Calculated properties

crystal; symmetry; case; method; remark; result
MoTa2(110) slab; I4/mmm; 4.5 Å film; rMS-RPBEl; doubtful; density of states N(E) averaged over approximately E_F ± 0.2 eV 1.214 states/eV per atom
WTa3; R-3m; neutral tungsten antisite on the tantalum site, 32-atom cell, W-rich; MACE-MPA-0 (machine-learned potential); -; formation energy E_f -0.24 eV
YTiGe; I4/mmm; (100) surface, 8.0 Å film; HSE12; -; "density of states N(E) averaged over approximately E_F ± 0.2 eV 0.233 states/eV per atom; spin polarization near E_F 85.51 %; highest spin moment of any atom 1.635 Bohr magnetons"
FeCo5Ni12; Cmmm; (100) surface, 10.4 Å film; HSE06; -; calculated electronic band gap 0.00 eV
LiNbO3-type ZnTiO3; R3c; Cu substituting for Zn, 1 in 8; r2SCAN; -; "lattice parameter a 5.086 Å; c-axis lattice parameter 13.76 Å; average distance from the impurity site to the 6 nearest atoms 2.094 Å; atomic volume change ΔΩ/Ω_0 -0.057 %"
RuCr4; -; thin film exposing the (100) face, about 10 Å thick ({210} on the underlying cubic axes); BEEF-vdW; -; density of states N(E) averaged over approximately E_F ± 0.2 eV 1.083 states/eV per atom
Ga4AgCa(110) slab; C2/m; 15.3 Å film; HSE06; -; density of states N(E) averaged over approximately E_F ± 0.2 eV 0.307 states/eV per atom
monoclinic aluminum orthoniobate; -; substitutional tantalum on the aluminum site, 1 in 6; evGW0@r²SCAN; -; "calculated largest energy gap near the Fermi level 3.811 eV; calculated energy of the lowest unoccupied state relative to the highest occupied state 1.605 eV"
NiVBaP2(100) slab; I-4m2; 7.7 Å film; HSE06; -; ionization energy 3.89 eV
galena (lead monosulfide); -; substitutional erbium on the lead site, 1 in 16; r2SCAN; doubtful; "total magnetization of the cell 2.205 Bohr magnetons; highest spin moment of any atom 2.545 Bohr magnetons"
PdRu3Zr2Si3(010) slab; Amm2; 10.9 Å film; HSE06; -; calculated electronic band gap 0.00 eV
Rh3HfB; Pm-3m; neutral hafnium-site vacancy, 35-atom cell, from the pure elements; r²SCAN+rVV10; -; formation energy E_f 4.92 eV
RePuB2; Pnma; neutral rhenium-site vacancy, 32-atom cell, from the pure elements; SevenNet-0 (machine-learned potential); -; formation energy E_f 1.61 eV
Pt2SeS3; P-3m1; -; rMS-RPBEl; doubtful: it includes the strain energy of another functional's geometry; ΔE_mix vs. P-3m1 PtSe2 and P-3m1 PtS2 0.432 meV per atom
NbInS2; P-6m2; (11-20) surface, 8.2 Å film; HSE12s; doubtful: it includes the strain energy of another functional's geometry; E_surf 1.22 J/m²
SnCa2GeTe4; P2/m; neutral tellurium antisite on the germanium site, 32-atom cell; HSE06; -; "calculated largest energy gap near the Fermi level 0.933 eV; calculated energy of the lowest unoccupied state relative to the highest occupied state 0.933 eV"
barium tungsten oxide (BaWO4); C2/c; substitutional molybdenum on the tungsten site, 1 in 4; PBEsol; doubtful: it relaxed to a cell whose proportions differ from the given one's by over 8%; energy of substitution 0.38 eV
Sb2S2Te; R-3m; 2D sheet, 3 layers; r²SCAN+D3(BJ); -; ionization energy 5.89 eV
SnCuSbSe3; P2_1/m; neutral antimony antisite on the selenium site (next to 3 Cu), 24-atom cell, from the pure elements; PET-OMat-S (machine-learned potential); -; formation energy E_f 1.11 eV
TiTa2HfO8; Cm; neutral oxygen-site vacancy (site 7 of 8), 36-atom cell; r²SCAN+D3(BJ); doubtful: the average over energy may be far from the value at the Fermi level itself, and can even change the other way; density of states N(E) averaged over approximately E_F ± 0.4 eV 0.235 states/eV per atom
AgPt2; P-3m1; -; HSE06; -; "density of states N(E) averaged over approximately E_F ± 0.2 eV 0.674 states/eV per atom; Fermi-surface average of v_F 6.569 10⁵ m/s"
Ca2Pd3Zn; R-3m; neutral Pd-on-Zn antisite, 24-atom cell, from the pure elements; SevenNet-l3i5 (machine-learned potential); -; formation energy E_f 0.06 eV
Rb2Sb2Al2O7; P-3m1; substitutional sulfur on the oxygen site (5-fold site), 1 in 14; HSE06; -; "calculated largest energy gap near the Fermi level 4.165 eV; calculated energy of the lowest unoccupied state relative to the highest occupied state 4.165 eV"
FeZr3(110) slab; P4/mmm; 4.5 Å film; PBEsol+DMFT; -; calculated electronic band gap 0.00 eV
calcium metastannate (CaSnO3); -; thin film exposing the (110) face, about 12 Å thick (on the ordered crystal's own axes), with Sr for the outermost Ca; PBEsol; doubtful: the cells may differ in a second way, such as a distortion that only some of them made, so their differences needn't come from the stated change; calculated lowest direct bandgap 2.060 eV
W2TaS4Se2; Cm; -; LDA; -; density of states N(E) averaged over approximately E_F ± 0.4 eV 0.310 states/eV per atom
PdMnP; P-62m; neutral hydrogen interstitial defect, 27-atom cell; HISS; -; "density of states N(E) averaged over approximately E_F ± 0.4 eV 0.275 states/eV per atom; spin polarization near E_F 1.53 %; total magnetization of the cell 30.01 Bohr magnetons; highest spin moment of any atom 3.582 Bohr magnetons"
MoTiC(110) slab; I4_1md; 4.5 Å film; r2SCAN; -; E_surf 2.82 J/m²
CuYSrSeTe2; Cmcm; substitutional nickel on the copper site, 1 in 6; BEEF-vdW; doubtful: it includes the strain energy of another functional's geometry; energy of substitution 0.62 eV
nickel (Ni); -; substitutional chromium atom, 1 in 27; r2SCAN; doubtful; total magnetization of the cell 20.91 Bohr magnetons
MoFe4; I4/m; (100) surface, 9.6 Å film; PBEsol+DMFT; -; "largest long-lived d-shell local moment in the paramagnetic state 2.578 Bohr magnetons; largest instantaneous d-shell magnetic moment 2.791 Bohr magnetons"
FeV11(001) slab; Immm; 18.6 Å film; r²SCAN+rVV10; -; density of states N(E) averaged over approximately E_F ± 0.2 eV 1.257 states/eV per atom